Simulation summary

HSE06 ΔSCF on r²SCAN geometries gives an In atom (with a share of the trapped electrons; neighbours O at 2.14, 2.18, 2.29 and 2.54 Å; nearest metal In at 2.86 Å; 1.94 Å from the defect) at an O vacancy (charge 0; the missing O was bonded to 3 In; nearest metals In at 1.9 Å, In at 2.1 Å, In at 2.4 Å, Ga at 3.3 Å and Ga at 3.6 Å) in underdense amorphous InGaZnO4 of density 4.75 g/cm³ (remark: not checked against measurements; a learned potential made the glass) an In 3d XPS binding energy shift vs. the mean over In atoms in the defect-free film of 0.29 eV.